Computed values

| Crystal | Symmetry | Method | Remark | Result | lab value |
|---|---|---|---|---|---|
| orthorhombic silicon diselenide | Ibam, no. 72 | HSE06 hybrid DFT | - | calculated E_gap 2.63 eV | SiSe2 (phase not stated): band gap = 2.4 eV |
| SiP2ON4 | Pbam | r2SCAN meta-GGA | - | mean atomic volume 9.6 Å^3/atom | - |
| Sr3Cu2O4 | Amm2, no. 38 | r2SCAN meta-GGA | - | mean atomic volume 18.1 Å^3/atom | - |
| Rb2MgTe4 | I-42d, no. 122 | r2SCAN+rVV10 | - | net magnetization 0.00 μB per atom | - |
| CuMgMn3Ti3O12 | P1, no. 1 | r2SCAN meta-GGA | the magnetic order is undecided | maximum on-site magnetic moment 4.00 Bohr magnetons; magnetisation μ_0M 0.11 T; E(lowest non-FM order) − E(FM) -39 meV per magnetic atom | - |
| LiEuAlF6 | F-43m, no. 216 | r2SCAN meta-GGA | - | maximum on-site magnetic moment 6.86 Bohr magnetons; magnetisation μ_0M 0.75 T; E(lowest non-FM order) − E(FM) 1 meV per magnetic atom | - |
| Ti3Co | Cmcm, no. 63 | DFT (PBE) | - | mean atomic volume 15.5 Å^3/atom | - |
| CrMnFe4As2 | P2_1/m, no. 11 | r2SCAN meta-GGA | - | maximum on-site magnetic moment 3.76 Bohr magnetons; magnetisation μ_0M 0.00 T; magnitude of the spin polarization at the Fermi level 0.0 %; E(lowest non-FM order) − E(FM) -65 meV per magnetic atom | - |